Computed values

formula  space group  system  theory  remark  result
4H-SiC  P63mc  vacancy of Si next to interstitial F, 4H polytype, charge -3, Cs symmetry  HSE06 at r2SCAN's lattice  -  bond length F-C (at the defect) 1.393 Å
diamond (C)  -  point defect F_{C}, q = -2, point group C1  r2SCAN  -  bond length F-C (at the defect) 1.305 Å; net spin moment 1 μB
clean Ge(100)-p(2×2) with buckled dimers  -  F atom (bonded to C; one of 3 alike) of intact adsorbed CF3COOH, 0.78 nm⁻² coverage  r2SCAN+rVV10  -  bond length F-C 1.34 Å; height above the adsorbate-free surface's top heavy atom 2.5 Å
(111) face of silicon in which each topmost atom carries one CH3  -  F atom (bonded to C of the surface) of reacted F2 (split into CH3F (with CH3 from the slab, with no bond to the surface) and F (on Si)), 0.87 nm⁻² coverage  r2SCAN+rVV10  other products may be lower  bond length F-C (to the surface) 1.39 Å; height above the adsorbate-free surface's top heavy atom 2.3 Å